At the GGA-PBEsol level, a MgCo4Sn6(001) slab (I-42m) (4.7 Å thick) (remark: doubtful) shows an electronic DOS in a window of about ±0.2 eV centered on the Fermi energy of 1.340 states/eV per atom.

According to r²SCAN+D3(BJ)-ATM, Na2ZrCl6 (R-3) has a ΔEf of -2.17 eV per atom. Measurements on Na2ZrCl6 (P-3m1) find a formation enthalpy of -1835 kJ/mol (298 K).

According to r²SCAN+SOC, Zn substituting for Pt in PtPd3P (C2/m) (1 in 6) (remark: doubtful: it includes the strain energy of another functional's geometry) has a substitution energy of -0.22 eV.

According to GGA-PBEsol, Ru7CuAl6 (P4/mmm) has an electronic DOS in a window of about ±0.4 eV centered on the Fermi energy of 0.886 states/eV per atom, a shear modulus (VRH average) of 111.9 GPa, a Young's modulus (Voigt–Reuss–Hill average) of 287.7 GPa, an elastic stiffness coefficient c11 of 327.0 GPa, an elastic stiffness coefficient c12 of 167.7 GPa and an elastic stiffness coefficient c13 of 172.6 GPa.

According to r²SCAN, a Ni3Sn2(10-11) slab (R-3m) (17.6 Å thick) has a γ_surf of 1.20 J/m2.

According to optB88-vdW, Sr5BiAs2 (I4/mcm) has an electronic DOS in a window of about ±0.4 eV centered on the Fermi energy of 0.295 states/eV per atom.

According to HSE, the (001) surface of AlSb (P42/mnm) (10.9 Å film) has a calculated band gap of 1.24 eV. When bulk AlSb (phase not stated) is measured, the band gap is 1.6 eV (indirect, conduction minimum near X).

According to HSE12, a Zr2PtSi2(100) slab (Immm) (3.8 Å thick) (remark: doubtful: it includes the strain energy of another functional's geometry) has a γ_surf of 2.40 J/m2.

At the r²SCAN+rVV10 level, V_O^× (next to 3 Cr and 1 Mn) in Mn2Cr3FeO8 (R-3m) (simulation box of 28 atoms) shows a calculated largest energy gap near the Fermi level of 0.549 eV and a calculated ε(lowest unoccupied) − ε(highest occupied) of 0.443 eV.

According to HSE, Br substituting for Te (site 1 of 2) in Cd2Hg2SeTe3 (Pmm2) (1 in 12) (remark: doubtful: it includes the strain energy of another functional's geometry) has a substitution energy of 0.09 eV.

At the N12-SX level, a GeS2(100) slab (Fdd2) (9.2 Å thick) shows an ionization potential (IP) of 6.12 eV.

At the GGA-PBEsol level, Hf2ZrTiN2 (Amm2) shows an electronic DOS in a window of about ±0.2 eV centered on the Fermi energy of 0.445 states/eV per atom.

At the MS1 level, a Ca3FeN3(001) slab (Cmcm) (7.4 Å thick) shows an E_vac − E_CBM of 2.86 eV.

According to HSE, the (001) surface of SnF3 (Fm-3m) (8.7 Å film) has an ionization potential (IP) of 8.81 eV.

According to HISS, Re_Pd in Pd3In (Pm-3m) (site fraction 1/24) has an electronic DOS in a window of about ±0.4 eV centered on the Fermi energy of 0.359 states/eV per atom.

At the HSE level, Mo_Si in Cr3Si-type Nb3Si (site fraction 1/8) shows a substitution energy of 1.05 eV.